Simulation summary

ScHfAg4 (space group P4/mmm, #123), (110) surface, 9.9 Å film by MS1 → theoretical band gap 0.0 eV
ZrTiAu6 (space group C2/m, #12), Hf dopant on a Zr site, 1 in 4 by MGGAC → density of states within about 0.4 eV of the Fermi level 0.606 states/eV per atom
Sn2GeSi3N8 (space group C2/m, #12), Al dopant on a Si site (6-fold site), 1 in 6 by DFT (PBEsol) → substitution energy 0.3 eV
Cu8Al (space group I4/mmm, #139), (100) surface, 7.6 Å film by r2SCAN meta-GGA → surface energy 1.8 J/m2
Gd2O2Te (gadolinium oxytelluride) (space group I4/mmm, #139), (101) surface, 3.7 Å film by HSE06 hybrid DFT → magnetic moment 2.8 μB/atom
MoRu2Ni (space group Imm2, #44), (100) surface, 4.1 Å film by HSE06 hybrid DFT → work function 4.2 eV
HfRhNiZn (space group I-4m2, #119), (100) surface, 10.1 Å film by MACE-MPA-0 (machine-learned potential) → surface energy 1.6 J/m2
Sc2SiGeO7 (space group P21, #4) by r2SCAN meta-GGA → formation energy -3.1 eV/atom
In4Ga2P3Sb3 (space group P1), neutral In vacancy (site 4 of 4), 36-atom cell by DFT (PBEsol) → density of states within about 0.4 eV of the Fermi level 0.236 states/eV per atom
Hf3Ta4C7 (space group P1, #1), neutral vacancy on the C sublattice (site 5 of 7), 42-atom cell, from the pure elements by DFT (PBEsol) (remark: doubtful: it relaxed to a cell whose proportions differ from the given one's by over 8%) → formation energy 1.1 eV
Ti3Ta2Ru4Co (space group P4mm, #99) by DFT (PBEsol) → density of states within about 0.4 eV of the Fermi level 0.868 states/eV per atom
wolframite nickel tungstate, P dopant on a Ni site, 1 in 4 by HISS (remark: not the ground state) → theoretical widest gap near the Fermi level 2.211 eV, theoretical gap between filled and empty levels 2.211 eV, net spin moment of the cell 5 μB, largest spin moment on one atom 1.794 μB [experimental value: undoped NiWO4 (wolframite, P2/c): band gap 2.97 eV]
SrCa2Zn2Si2 (space group R-3m), (11-20) surface, 4.2 Å film by DFT (PBEsol) → density of states within about 0.2 eV of the Fermi level 0.837 states/eV per atom
NiAu5 (space group C2/m, #12) by DFT (PBEsol) → formation energy 0.0 eV/atom
1T-TiS2 (space group P-3m1), Au substituting for Ti, 1 in 9 by rVV10 → substitution energy 5.3 eV
UCdO4 (space group Cmmm, #65), neutral O self-interstitial, 24-atom cell by DD-RSH-CAM → theoretical widest gap near the Fermi level 4.869 eV, theoretical gap between filled and empty levels 4.869 eV
NaInP (space group C2/m, #12), Si dopant on a P site, 1 in 12 by AM05 → theoretical widest gap near the Fermi level 0.331 eV, theoretical gap between filled and empty levels 0.000 eV
stibnite antimony sulfide (space group Pnma, #62), Re dopant on a Sb site (5-fold site), 1 in 16 by rVV10 → substitution energy 1.9 eV
FeSi2 (space group Cmce), Br substituting for Fe (site 2 of 2), 1 in 16 by DFT-LDA → net spin moment of the cell 0.917 μB, largest spin moment on one atom 0.245 μB
NiPt (space group P3m1, #156), (11-20) surface, 4.0 Å film by DFT-LDA → work function 5.1 eV
EuPdP (space group P63/mmc, #194), (11-20) surface, 6.2 Å film by HSE06 hybrid DFT (remark: doubtful: the cells may be in different spin or electronic states, so their differences needn't come from the stated change) → density of states within about 0.2 eV of the Fermi level 0.512 states/eV per atom, spin polarisation near the Fermi level 59.15 %
Ca3WN3 (space group P63/m, #176), (0001) surface, 5.0 Å film by r2SCAN meta-GGA (remark: doubtful: the reference from which the result counts may be unsound) → surface energy 0.7 J/m2
CaSc4NiO8 (space group R3m, #160) by vdW-DF-cx → largest spin moment on one atom 1.536 μB
TiWPt2Al4 (space group Pmm2, #25) by r2SCAN meta-GGA → lattice constant a 3.863 Å, lattice constant b 4.016 Å, lattice constant c 7.813 Å
BaPd2P4 (space group I4/mmm), (100) surface, 6.8 Å film by HSE06 hybrid DFT (remark: doubtful: it includes the strain energy of another functional's geometry) → surface energy 0.5 J/m2
Y3Zn4Al7 (space group P-1) by TASK → density of states within about 0.4 eV of the Fermi level 0.305 states/eV per atom
Ge2SSe, neutral Ge-on-Se antisite in a sheet, 32-atom cell by DFT (PBEsol) → height between the outermost atoms 3.207 Å, mean outward shift of the defect site's first shell of neighbours -0.090 Å, largest shift of a host atom 0.290 Å
Y4Zr3O12 (space group P-1, #2), Hf dopant on a Zr site (site 2 of 2), 1 in 6 by r²SCAN+rVV10 (remark: doubtful: it includes the strain energy of another functional's geometry) → substitution energy -0.2 eV
TaPt9Cu2 (space group P4/mmm, #123) by r²SCAN+SOC → density of states within about 0.4 eV of the Fermi level 0.820 states/eV per atom
TaNbWMo (space group P4mm, #99), (110) surface, 11.3 Å film by r2SCAN meta-GGA → surface energy 2.9 J/m2
LaIr2Zn2B (space group P4/mmm, #123), Sr dopant on a La site, 1 in 4 by DFT (PBEsol) → density of states within about 0.4 eV of the Fermi level 0.304 states/eV per atom
CoGaGe (space group F-43m), (110) surface, 5.9 Å film by DFT (PBEsol) → work function 4.8 eV